First-principles data

r²SCAN+rVV10 run on reconstructed clean β-Si3N4(0001) surface after adsorption of 9.3 Cl/nm², surface area of 1.50 nm² per cell (remark: a rebuilt layer, which a real surface needn't reach; from a provisional projection) finished: mean ICOHP of the intact back bonds to N before the modification (surface Si bonded to 1 Cl of the added atoms) = -8.03 eV, mean ICOHP of the intact back bonds to N after the modification (surface Si bonded to 1 Cl of the added atoms) = -7.80 eV
harmonic transition-state theory on RPBE//rev-vdW-DF2 run on reaction Mo(CH2CHCH2)Cp(CO)2* → MoCp(CO)2* + CH2CHCH2* on Mo(110) precovered with 4.6 NH per nm², in-plane cell area 1.75 nm² (remark: the barrier may be too high, as the path starts above the reactants' lowest state; the saddle has no imaginary mode on a rigid slab; may be too fast, as any rise to the separated fragments isn't counted) finished: log10 of the forward rate constant in s⁻¹ (200 °C) = 7.8, log10 of the forward rate constant in s⁻¹ (300 °C) = 8.6, log10 of the forward rate constant in s⁻¹ (400 °C) = 9.2, log10 of the reaction probability per collision from the gas (300 °C, if the layer doesn't block it) = 0.0
r²SCAN on r²SCAN+rVV10 geometries run on amorphous HfO2 surface with OH at an areal density of 6.7 nm⁻², intact adsorbed HCHO, 0.84 nm⁻² coverage (remark: one small patch, and a learned potential made the glass; at best metastable, as a reacted form is lower; a bond of the surface opens) finished: shift of the vacuum level by the adsorbate (relative to the adsorbate-free surface) = -0.39 eV
r²SCAN+rVV10 run on BiSbTe3 (space group P2/m, monoclinic), Hf_Sb center, atomically ordered alloy finished: distance from the Hf atom to its nearest neighbour, Te (charge +1) = 2.91 Å, displacement of the Hf atom from the lattice site (charge +1) = 0.16 Å
r²SCAN on r²SCAN+rVV10 geometries run on α-cristobalite SiO2(101) slab with single (Q3) silanols at a coverage of 4.9 nm⁻², intact adsorbed SnCl2, 0.61 nm⁻² coverage finished: shift of the vacuum level by the adsorbate (relative to the adsorbate-free surface) = -0.02 eV
harmonic transition-state theory on rev-vdW-DF2 run on the reaction CF3C(O)2CHC(CF3)O* → hfac* + O* on Rh(100), hfac: hexafluoroacetylacetonate (remark: this method missed its lab check on barriers; the barrier may be too low, as DFT didn't follow the whole path) finished: log10 of the forward rate constant in s⁻¹ (200 °C) = 9.0, log10 of the forward rate constant in s⁻¹ (300 °C) = 9.8, log10 of the forward rate constant in s⁻¹ (400 °C) = 10.3, log10 of the backward rate constant in s⁻¹ (300 °C, per site at unit coverages) = 2.6
r2SCAN run on 4H-SiC (space group P63mc), vacancy of Si next to interstitial F, 4H polytype, charge -2, Cs symmetry finished: bond length F-C (at the defect) = 1.425 Å, net spin moment = 1 μB
optB88-vdW on rev-vdW-DF2 geometries run on clean aluminum (111) surface, ordered monolayer of C6H6O (R-OH → RO* + ½ H2, R = phenyl), surface density 3.63 molecules per nm², 1 in each cell (remark: this kind of calculation missed its lab check; such changes were mostly too negative; noisy by about 0.05 eV; a thicker slab binds a little more weakly) finished: change in work function on coating = 0.48 eV
HSE06 on r²SCAN geometries run on amorphous In-Ga-Zn oxide (In:Ga:Zn = 3:1:2), O atom (bonded to 1 In and 2 Ga; 3.21 Å from the defect) at interstitial H (charge +1; as a hydroxyl; nearest metals Zn at 2.4 Å, Zn at 2.5 Å, Zn at 2.7 Å, Zn at 2.8 Å and Ga at 3.1 Å) (remark: such values missed their lab check; a learned potential made the glass) finished: quadrupole coupling C_Q of ¹⁷O = 5.90 MHz
LC-ωPBE-D3(BJ)/SMD//B3LYP-D4 run on Si(OSiH3)3-OH + H2O Si-O bond-cleavage step in water with CH3COOH help, on a cluster model of SiO2, extra explicit waters: 3, etchant: 1 M, mechanism: associative (remark: this method missed its lab check; the change with temperature is unreliable) finished: log10 of the Eyring rate per bond in s⁻¹ (80 °C, 1 mol/L of etchant) = 1.2
harmonic transition-state theory on RPBE//rev-vdW-DF2 run on reaction Hf(MeCp)2* → Hf(cyclo[C(CH2)CHCHCHCH])(MeCp)* + H* on Si-terminated HfSi(210) (axes b < c < a) (remark: an adsorbate's ring lies on the surface, and has nearly left its metal; the barrier may be too low, as DFT didn't follow the whole path) finished: log10 of the backward rate constant in s⁻¹ (300 °C, per site at unit coverages) = 6.6
HSE06-D3(BJ)//r²SCAN+rVV10 run on hydroxylated alpha-Al2O3 (0001) surface with 15.3 bridging OH groups per square nanometre, reaction O-H* + O-AlBr2* → (O)2AlBr* + HBr (later ligand exchange; following O-H* + AlBr3 → O-AlBr2* + HBr; the grafted Al is bonded to one O and two OH of the surface), A = 1.37 nm² per surface cell (remark: not checked against measurements) finished: reaction energy (to the separated products) = 0.87 eV, reaction energy (to the adsorbed products, before desorption) = 0.39 eV, desorption energy of the gaseous product = 0.48 eV
optB88-vdW//rev-vdW-DF2 run on Al(CH3)I2 on Al/Cu-terminated η2-CuAl(001) (axis setting b < c < a) (remark: the same calculation in rev-vdW-DF2 missed its lab check) finished: adsorption energy (negative if bound) = -2.37 eV, formation energy (against Al(s), CH4(g), HI(g) and H2(g)) = -3.88 eV
LAK ΔSCF on r²SCAN geometries run on non-crystalline In–Ga–Zn oxide with [In]:[Ga]:[Zn] = 1:4:1, In atom (neighbours O at 2.07, 2.09, 2.15, 2.25, 2.30, 2.35 and 2.50 Å; nearest metal Ga at 3.00 Å), no defects, quench #5 (remark: not checked against measurements; a learned potential made the glass) finished: core-level In 3d binding-energy shift (relative to its element's mean in the defect-free film) = -0.50 eV
LDA run on Hf0.5Zr0.5O2:La,Cl (P21/c monoclinic) with 6.25% cation-site La and 3.12% anion-site Cl, fully relaxed Hf15Zr15La2O62Cl2 supercell, one special quasi-random structure (remark: not checked against measurements) finished: mean optical permittivity = 5.22
HSE06 on r²SCAN+rVV10 geometries run on ZB Zn0.67Mg0.33O containing aluminum dopants on 8.33% of cation sites and compensating cation vacancies at a site fraction of 4.17%, fully relaxed Zn26Mg16Al4O48 supercell, one special quasi-random structure (remark: not checked against measurements) finished: energy relative to the wurtzite phase = 37.1 meV per formula unit
r²SCAN ΔSCF on r²SCAN+rVV10 geometries run on hydroxylated monoclinic ZrO2(-111), with 4.5 bridging OH per nm², N atom (bonded to 2 C and Zr, and to Zr of the surface; one of 2 alike) of intact adsorbed Zr(NEtMe)4, coverage 0.75 per nm² (remark: not checked against measurements; a bond of the surface opens) finished: core-level N 1s binding-energy shift (relative to N bonded to 2 C and Zr in gaseous Zr(NEtMe)4) = -0.45 eV, initial-state part of the N 1s shift (relative to N bonded to 2 C and Zr in gaseous Zr(NEtMe)4) = 0.69 eV, final-state (screening) part of the N 1s shift (relative to N bonded to 2 C and Zr in gaseous Zr(NEtMe)4) = -1.14 eV
LAK on r²SCAN geometries run on amorphous indium-gallium oxide (1:1 In:Ga), In atom (bonded to 5 O; 3.35 Å from the defect) at an O vacancy (charge +2; the missing O was bonded to 1 In and 2 Ga; nearest metals In at 2.4 Å, Ga at 2.9 Å, In at 3.3 Å, Ga at 3.4 Å and Ga at 3.5 Å) (remark: such values missed their lab check, which had only other elements; a learned potential made the glass; includes a lasting rearrangement of the glass) finished: quadrupole coupling C_Q of ¹¹⁵In = 201 MHz
rev-vdW-DF2//r²SCAN+rVV10 run on Si(110) with a single hydrogen atom chemisorbed on each first-layer silicon atom, etch step (*Si)(*SiH)SiCl2 + HCl(g) → (*Si)SiCl3 + *SiH2 (HCl breaking the Si-Si chain bond; once the site has reacted with 1 HCl), simulation cell of 1.25 nm² (remark: r2SCAN+rVV10 missed its lab check on barriers) finished: activation barrier (from the adsorbed state) = 1.55 eV
transition-state theory on RPBE with r²SCAN+rVV10's prefactor run on isolated Ta adatom at the A-type step (square microfacet) of Ir(111) (remark: the same calculation in r2SCAN+rVV10 missed its lab check on barriers) finished: rate per path of descending the step by a hop (25 °C) = 4e-08 s⁻¹, rate per path of descending the step by a hop (100 °C) = 0.00039 s⁻¹, rate per path of descending the step by a hop (250 °C) = 14 s⁻¹, rate per path of descending the step by a hop (400 °C) = 4700 s⁻¹
HISS run on an O vacancy in amorphous Sn-Zn oxide (Sn:Zn = 1:2), Fermi level at the conduction band minimum, against ½O2 (remark: a learned potential made the glass; not checked against measurements) finished: standard deviation over sites of the formation energy (charge +2) = 0.94 eV
HSE06 on r²SCAN+rVV10 geometries run on antipolar orthorhombic Pbca HfO2 with cation fractions of 12.5% aluminum and 6.25% tungsten, fully relaxed Hf26Al4W2O64 supercell, one special quasi-random structure (remark: not checked against measurements) finished: energy relative to the polar Pca21 phase = 36.7 meV per formula unit
HISS run on interstitial C near the interface of nitrided SiO2 on the polar faces of 4H-SiC, 1.8 Å into the amorphous SiO2 from interface 1, the Si face, (0001), of 4H-SiC against nitrided SiO2, bonded to 1 C + 1 H at charge +2, bonded to 1 C + 2 Si at charge -2 (remark: one site in one model; the defect moves or rebonds away from this site; not converged with the cell's size; the same calculation in HSE06 missed its lab check) finished: effective correlation energy U (charge -1) = 0.17 eV
TASK run on Si vacancy near the interface of nitrided SiO2 on Si(110), 2.7 Å into the Si from interface 1, at a site bonded to 4 Si (remark: one site in one model; a nearby site is lower; a lower state of another sort isn't counted; the defect moves or rebonds away from this site; includes a wider rearrangement of the stack; its rebonding leaves an atom further out short of a bond; not converged with the cell's size; the same calculation in HSE06 missed its lab check) finished: effective correlation energy U (charge +1) = 0.45 eV, effective correlation energy U (charge 0) = 1.12 eV
PBEsol at r²SCAN's lattice run on cubic Y2O3 (space group Ia-3), vacancy of O next to interstitial H, charge +1, C1 symmetry, local vibrational mode: the highest of 3 (remark: the H fills the vacancy) finished: harmonic wavenumber = 1038 cm-1
DD-PBE0 on HSE06 geometries run on wurtzite AlN (space group P63mc), B on Al's site next to S on N's site, charge 0, spin 1/2, about Cs symmetry, nucleus: Al with 4 N at 1.86 to 1.90 Å, 4.81 Å from the atom with the most spin, mean of 2 alike (remark: this charge is never the stable one) finished: quadrupole coupling eQVzz/h of ²⁷Al = 2.28 MHz, net spin on the atom (in its Voronoi cell) = 0.005 electrons
PBEsol at r²SCAN's lattice run on wurtzite GaN (space group P63mc, hexagonal), Mg_Ga center, charge -1, C3v symmetry, local vibrational mode: the highest of 2, 2-fold degenerate, in a phonon gap (remark: its lab check passed, but had no case like this) finished: harmonic wavenumber = 362 cm-1
CCSD(T) with measured sublimation enthalpies and rev-vdW-DF2's formation energy of the solid run on reaction NiCp(NO)(g) + 4 SiH2I2(g) → NiSi2(s) + CpH(g) + 2 SiI4(g) + 7/2 H2(g) + NO(g) finished: reaction enthalpy at 298 K = -0.73 eV
rev-vdW-DF2 run on clean palladium (111) surface, ordered monolayer of the thiol C6H6S (R-SH → RS* + ½ H2, R = phenyl), surface density 5.09 molecules per nm², 2 in each cell (remark: this kind of calculation missed its lab check; r2SCAN+rVV10's magnetism here may be an artefact; such tilts were far too large) finished: mean tilt of the tails from the surface normal = 12 degrees
HSE06 on r²SCAN geometries run on amorphous In-Zn oxide (In:Zn = 1:3), O atom (bonded to 1 In and 3 Zn; 3.03 Å from the defect) at an O vacancy holding one H (charge -1; as H on metal; the missing O was bonded to 1 In and 3 Zn; nearest metals Zn at 1.5 Å, Zn at 1.9 Å, In at 2.2 Å, Zn at 2.7 Å and Zn at 2.9 Å) (remark: such values missed their lab check; a learned potential made the glass; it may ionize in a larger cell; metals trap two of the electrons, and in HSE06 such forms are almost never as stable as charge +1; the sign means little, as η is near 1) finished: quadrupole coupling C_Q of ¹⁷O = -2.92 MHz
G0W0@ωB97X-D3(BJ)//ωB97X-D3(BJ) run on gaseous HfCl4(CO), name: carbonyltetrachlorohafnium (remark: not checked against measurements) finished: binding energy of occupied level 1 (counted from the highest, with levels of like energy grouped) = 11.8 eV, binding energy of occupied level 2 (counted from the highest, with levels of like energy grouped) = 12.0 eV, binding energy of occupied level 3 (counted from the highest, with levels of like energy grouped) = 12.0 eV, binding energy of occupied level 4 (counted from the highest, with levels of like energy grouped) = 12.6 eV, binding energy of occupied level 5 (counted from the highest, with levels of like energy grouped) = 13.0 eV, binding energy of occupied level 6 (counted from the highest, with levels of like energy grouped) = 13.3 eV
LC-ωPBE-D3(BJ)/SMD//B3LYP-D4 run on Si-C bond breaking by aqueous N(CH3)4⁺ OH⁻ etchant in the Si(OH)F2-CH3 cluster model of low-k carbon-doped oxide, associative route in 1 M pre-associated etchant with 3 extra explicit solvent waters (remark: this method missed its lab check; the change with temperature is unreliable) finished: log10 of the Eyring rate per bond in s⁻¹ (80 °C, 1 mol/L of preassociated etchant) = -8.8